First-principles data

orthorhombic TiTaMo<sub>4</sub> (space group Cmmm, orthorhombic); PET-OMat-S (machine-learned potential); formation energy: -0.16 eV per atom
Li3CuBr6 (space group R3); HSE06; formation energy: -1.06 eV per atom